Calculated properties

Calculations on CH₂CH* + O* -> C₂H₂* + OH* on Mo (110) with optB88-vdW//rev-vdW-DF2 (remark: the same calculation in rev-vdW-DF2 missed its lab check; a lower path, on which other bonds change too, may exist) yield an activation barrier from the separately adsorbed reactants of 1.39 eV.
With RPBE//rev-vdW-DF2, we obtain for the reaction Ru(acac)3* + H* → Ru(acac)2* + Hacac* on Ru(0001) (Hacac: acetylacetone (enol), acac: acetylacetonate) (remark: an adsorbed state has a lower form, perhaps behind a barrier; only an estimate, as no saddle converged) an activation barrier from the separately adsorbed reactants of 0.92 eV.